First-principles data

Crystal	Symmetry	Theory	Remark	Highest-frequency Γ mode without LO–TO splitting [cm^-1]
Mg2Ti3O8	P63mc	DFT-r2SCAN	has imaginary modes; without LO-TO splitting	734
Ni2GeSi	P21/m	DFT-r2SCAN	without LO-TO splitting	391
Na2CaV4O12	P4/nbm	DFT-r2SCAN	without LO-TO splitting	986
In4SeS5	Pmmn	r2SCAN+rVV10	has imaginary modes; without LO-TO splitting	386
tetragonal LaOF	-	DFT-r2SCAN	without LO-TO splitting	490
K3GdBr6	C2	r2SCAN+rVV10	without LO-TO splitting	164
Bi2Sn2S5	P-3m1	r2SCAN+rVV10	without LO-TO splitting	259
NdNi2Al3	P6/mmm	DFT-r2SCAN	without LO-TO splitting	453
RbTl(SO4)2	R32	DFT-r2SCAN	has imaginary modes; without LO-TO splitting	1261
Sr6ScCr(BO3)6	R-3	r2SCAN+U	without LO-TO splitting	1317
groatite (NaCaMn2(HPO4)2(PO4))	-	r2SCAN+U	without LO-TO splitting	2597
HgCdSe2	Cm	r2SCAN+rVV10	without LO-TO splitting	189
Rb2MnP2S6	P21/c	r2SCAN+rVV10	without LO-TO splitting	612
NaCdAlF6	Pnma	DFT-r2SCAN	without LO-TO splitting	700
Rb2In2As2O	C2/m	r2SCAN+rVV10	without LO-TO splitting	591
Ca2MnNbO6	P21/c	r2SCAN+U	without LO-TO splitting	787